optB86b-vdW gives Pb2Sn2Si4C5Ge3 (space group No. 6) (remark: doubtful: it includes the strain energy of another functional's geometry) an excess enthalpy over a mechanical mixture of Pm Sn4Si4C5Ge3 and Pm Pb4Si4C5Ge3 of -18.04 meV/atom.